{"formula": "reaction Ni(CH3N(CH3)CH2CHN(CH3)CH3)Cl2* → NiCl2* + CH3N(CH3)CH2CHN(CH3)CH3* on Ni/Si-terminated NiSi(010) (axes b < a < c)", "xc": "r²SCAN+rVV10//rev-vdW-DF2", "remark": "this method puts whole depositions too far uphill", "Δ_rE for separately adsorbed species [eV]": -1.09}
{"formula": "hydroxylated wurtzite ZnO(101̄0) with 3.0 terminal OH, 3.0 bridging OH and 3.0 H₂O per nm²", "case": "reaction O-H* + SiCl4 → O-SiCl3* + HCl (first ligand exchange), periodic surface cell, 1.34 nm²", "xc": "rev-vdW-DF2//r²SCAN+rVV10", "remark": "not checked against measurements; a surface atom is also pulled from its site", "energy of the separated products relative to the separated reactants [eV]": 0.58, "product desorption energy [eV]": 0.50}